Simulation summary

formula & space group & case & theory & remark & result \\
\hline
In7GaSe6S2 & Pm, No. 6 & O_i (q = 0), 32-atom host supercell, chemical potentials taken from the elemental phases & HSE06+D3(BJ) & doubtful: it includes the strain energy of another functional's geometry & energy of formation -2.3 eV \\
In4Se3S & R3m & Pb substituting for In (site 1 of 4), 1 in 16 & r²SCAN+rVV10 & doubtful: the moment doesn't fit the electron count, so bands are partly filled on this k-mesh & total spin moment per cell 0.742 Bohr magnetons; highest spin moment of any atom 0.112 Bohr magnetons \\